Computed values

- Si3C5, two-dimensional crystal, under an in-plane biaxial strain of -1.6%: DFT-PBEsol (remark: doubtful) ionization potential 4.70 eV